| formula | symmetry | case | functional | remark | Eb,n (classical, CC diagram, q = +6 before capture) [eV] | Marcus activation energy for electron capture by the defect in charge state +6 [eV] |
|---|---|---|---|---|---|---|
| bixbyite In2O3 | Ia-3 | Se on O's site, net spin 0 μB at charge +6 and 1 μB at charge +5 | DFT-r2SCAN | it has rearranged away from the named sites; one charge is never the lowest (negative U); an unsure charge correction; one vibration describes it poorly; from an extrapolated curve; such barriers missed their lab check, and real ones can be far lower | 0.01 | 0.01 |